Calculated properties

gas-phase reaction BCl2(OtBu) → BCl2(OH) + Me2C=CH2 by r2SCAN-D4//PBE0-D3(BJ) (remark: not checked against measurements) => activation enthalpy at 298 K (one step) 170.3 kJ/mol
gaseous V(NMe2)2, name: bis(dimethylamido)vanadium by ωB97M-V//ωB97X-D3(BJ) => V 3d share of the orbital emptied by vertical ionization 64 %, V 4s share of the orbital emptied by vertical ionization 30 %, root-mean-square radius of the orbital emptied by vertical ionization 1.4 Å
indium gallium oxide (amorphous, 1 In per 5 Ga), O atom (bonded to 3 In and 1 Ga; 3.05 Å from the defect) at interstitial H (charge -1; as H on metal; nearest metals Ga at 1.6 Å, In at 2.5 Å, Ga at 3.0 Å, Ga at 3.2 Å and Ga at 3.5 Å) by HSE06 on r2SCAN geometries (remark: such values missed their lab check; a learned potential made the glass; usually not the lowest form at this charge) => quadrupole coupling C_Q of ¹⁷O 2.53 MHz
wurtzite Al0.75Sc0.25N with 16.7% Y on the cation sublattice, stress-free, one quasi-random Al28Sc12Y8N48 cell, single domain by r2SCAN+rVV10 (remark: not checked against measurements) => elastic constant C11 263 GPa, elastic constant C12 145 GPa, elastic constant C13 129 GPa, elastic constant C33 194 GPa, elastic constant C44 90 GPa